VMg3S4 [R-3m, #166], neutral missing vanadium atom (Va_V) by r2SCAN+rVV10 -> vacancy-induced change in total magnetic moment 2.06 μB
Mg2RuSi2 [C2/m], neutral Mg vacancy by r2SCAN meta-GGA -> vacancy-induced change in total magnetic moment 0.00 μB